Simulation summary

Formula; Symmetry; System; Functional; Isotropic hyperfine parameter a for ¹¹B [MHz]; Dipolar hyperfine coupling T of ¹¹B (A∥ = a_iso + 2T) [MHz]; Boron-11 quadrupole coupling constant (QCC) [MHz]; ∫(ρ↑ − ρ↓) dV over the atom's Voronoi cell [electrons]
h-BN; P6₃/mmc; aluminum–beryllium complex (AlB–BeB), at the measured lattice, charge +1, spin 1, about C1 symmetry, nucleus: B with 3 N at 1.42 to 1.44 Å, 3.18 Å from the atom with the most spin; DD-PBE0 on HSE06 geometries; -11.6; -1.90; 3.73; -0.025